Compound, Symmetry, System, measured, Theory, Remark, Result
orthorhombic TiAl4GeO10, "Amm2, No. 38", fixed Al4HfTiO10 cell, -, HSE06, -, calculated E_gap 5.0 eV
trigonal ZnMg2O3, "P-3m1, No. 164", fixed Mg2CdO3 cell, -, HSE06+BSE, -, n(589 nm) with excitonic effects 1.988
tetragonal Mo2W2Ta, "I4/mmm, No. 139", -, -, r2SCAN, -, electrical resistivity at 300 K 5 μΩ cm
hexagonal AlZnTi4N2, "P-6m2, No. 187", -, -, TM, -, calculated E_gap 0.0 eV
Y4GaN5, C2/m, -, -, HSE06, -, volume per atom 14 Å³/atom
orthorhombic Al2AgBaSi, "Imm2, No. 44", fixed BaMgAl2Si cell, -, r2SCAN, -, average nearest-neighbor distance ⟨dNN⟩ 2.842 Å; mean Ag-site bond distance (CN = 4) 2.735 Å
rhombohedral TiSiC2, "R3m, No. 160", -, -, PBEsol, -, formation energy from the elements -0.1 eV per atom
Cd5SSeTe3, R3m, -1.6% uniaxial strain along [0001], -, HSE06, -, length of lattice vector a 4.506 Å; c 54.17 Å; calculated density 5.523 g/cm^3; average nearest-neighbor distance ⟨dNN⟩ 2.691 Å; minimum first-shell coordination distance d_min of Se 2.644 Å; maximum first-shell Se–neighbour separation r_max 2.708 Å
hexagonal Ta2W3C5, "P-6m2, No. 187", fixed W3Mo2C5 cell, -, r2SCAN, -, phonon-limited basal-plane resistivity at room temperature 19.58 μΩ cm; c-axis resistivity due to electron-phonon scattering at room temperature 108.4 μΩ cm; electron-phonon coupling parameter 0.480; electronic mean free path ℓ at room temperature 4.959 nm
hexagonal Al3CoSc3Ge2, "P-62m, No. 189", biaxially strained by +1.5% in the (10-10) plane, -, r²SCAN+rVV10, -, volume per atom 17 Å³/atom
full-Heusler GaMnCo2, -, biaxially strained by -2% in the (111) plane, "unstrained GaMnCo2 (L21, Fm-3m): ordered moment 3 μB (for Mn)", PBEsol, -, DOS within ~0.2 eV of EF 0.522 states/eV per atom; avg. Fermi velocity vF 1.925 10⁵ m/s; spin polarisation in the vicinity of the Fermi level 79.83 %; maximum local spin moment 2.588 μB; strain energy per atom 14.23 meV per atom; avg. in-plane stress (+ = tension) -10.59 GPa
A15 Nb3Si, Pm-3n, -, -, TPSS, -, DOS within ~0.2 eV of EF 1.372 states/eV per atom
monoclinic NiFe2B2, "P2/m, No. 10", -, -, HSE06, -, DOS within ~0.4 eV of EF 0.312 states/eV per atom; spin polarisation in the vicinity of the Fermi level -48.16 %; maximum local spin moment 3.025 μB
rhombohedral EuOH, "R-3m, No. 166", biaxially strained by -4.5% in the (0001) plane, -, r2SCAN, -, softest optical mode frequency at q = 0 (negative if unstable) 101.2 cm⁻¹
tetragonal Zn4CaO5, "I4/mmm, No. 139", -, -, HSE06+BSE, -, n(589 nm) with excitonic effects 2.186
rhombohedral Zn2Be3SeTe4, "R3m, No. 160", -, -, PBEsol, doubtful, average ε∞ 7.843; mean long-wavelength refractive index 2.800